| Compound | Symmetry | Method | Remark | E_f [eV per atom] |
|---|---|---|---|---|
| monoclinic SrTlClBr2 | P21/m | DFT-r2SCAN | - | -2.03 |
| orthorhombic AuNCO | Cmcm | MACE-MPA-0+D3(BJ) (machine-learned potential) | - | 0.25 |
| trigonal RbLi2ScSb2 | P-3m1 | DFT (LDA) | - | -0.76 |
| cubic CdIrNiPb | F-43m | DFT-HSE06 | - | 0.21 |
| Ti2SSe3 | P-1 | r²SCAN+rVV10 | - | -1.37 |
| rhombohedral YNaSTe | R3m | optPBE-vdW | - | -1.63 |
| cubic HfAuAl | F-43m | RPA@r²SCAN | - | -0.49 |
| cubic Sr8IrRu3 | Pm-3m | DFT-r2SCAN | - | 0.39 |
| trigonal KInS2 | P3m1 | RPA@r²SCAN | - | -1.07 |
| rhombohedral Hg3ZnSe2Te2 | R3m | BLYP | doubtful: it includes the strain energy of another functional's geometry | -0.12 |
| tetragonal Fe3Ga2Al | P4/mmm | AM05 | - | -0.25 |
| trigonal BaMoSbO6 | P312 | DFT-PBEsol | - | -2.09 |